Task: estimate the DFT (r2SCAN) result for SrPt$_2$Ga$_2$ in I4/mmm, tetragonal.
Answer: formation energy from the elements -0.87 eV/atom

Task: estimate the DFT (r2SCAN) result for La$_2$Ni$_3$RuSi$_4$ in P$\bar{4}$m2, tetragonal.
Answer: formation energy from the elements -0.81 eV/atom

Task: estimate the DFT (r2SCAN) result for Ca$_2$LaNi$_4$Ga$_2$ in C2/m, monoclinic.
Answer: formation energy from the elements -0.41 eV/atom

Task: estimate the r2SCAN+rVV10 result for VS$_2$Br$_2$ in C2/m, monoclinic.
Answer: formation energy from the elements -0.82 eV/atom

Task: estimate the DFT (r2SCAN) result for GaSb$_3$(PO$_4$)$_6$ in R3, rhombohedral.
Answer: formation energy from the elements -2.09 eV/atom

Q: What does r2SCAN+rVV10 give for C$_7$H$_6$ClFN$_2$S in P$\bar{1}$, triclinic?
A: The formation energy from the elements is -0.20 eV/atom.

Task: estimate the DFT (r2SCAN) result for Hf$_2$RhAl$_3$ in P6$_3$/mmc, hexagonal.
Answer: formation energy from the elements -0.74 eV/atom

Task: estimate the DFT (r2SCAN) result for Au$_5$Sn$_7$ in C2/m, monoclinic.
Answer: formation energy from the elements -0.05 eV/atom

Task: estimate the r2SCAN+rVV10 result for La$_4$CN in P2/m, monoclinic.
Answer: formation energy from the elements -0.65 eV/atom

Q: What does r2SCAN+U give for FrRa$_2$Cr$_2$F$_{11}$ in I4/mmm, tetragonal?
A: The formation energy from the elements is -3.52 eV/atom.

Task: estimate the DFT (r2SCAN) result for Sc8GeTe4Se3 in R-3m.
Answer: formation energy from the elements -1.49 eV/atom

Task: estimate the DFT (r2SCAN) result for V2Pd9Cu in P4/mmm.
Answer: formation energy from the elements -0.22 eV/atom